Al4PSbAs2 (I-4) / r²SCAN / unit cell dimension a: 5.751 Å / unit cell dimension c: 11.48 Å
TiSn3S8 (R-3m), Nb substituting for Sn, 1 in 12 / GGA-PBE / unit cell dimension a: 7.458 Å / unit cell dimension c: 17.57 Å / avg. dopant–NN distance (6 neighbors): 2.496 Å / change in average atomic volume: -0.130 %
InGaAs2 (Cm) / r²SCAN / unit cell dimension a: 21.58 Å / cell length b: 4.155 Å / unit cell dimension c: 7.235 Å / β (conventional cell): 109.3 °
ordered Cd0.4Zn0.6S (R3m) / GGA-PBEsol / unit cell dimension a: 3.904 Å / unit cell dimension c: 48.49 Å / ρ_calc: 4.524 g/cm^3 / average distance from each atom to its closest neighbor: 2.357 Å / shortest interatomic distance d_min: 2.308 Å